Simulation summary

We ran GFN1-xTB (tight binding) on trigonal C1 Ge2 Si4 Sn1 (P3m1) (P3m1 order with 23% unlike pairs) and found that its energy relative to the P3m1 order with 31% unlike pairs is -86.05 meV/atom.